Simulation summary

HSE06 run on MgO (magnesia), Li-N pair (Li_Mg–N_O), charge +3, spin 1/2, about Cs symmetry, nucleus: Mg with 6 O at 1.97 to 2.15 Å and 1 N at 2.46 Å, 2.46 Å from the atom with the most spin (remark: the isotropic part lacks core polarization) finished: ²⁵Mg A-tensor eigenvalue closest to zero = -1.41 MHz, ²⁵Mg principal hyperfine coupling constant of intermediate magnitude = -1.46 MHz, largest-magnitude ²⁵Mg A-tensor eigenvalue = -2.58 MHz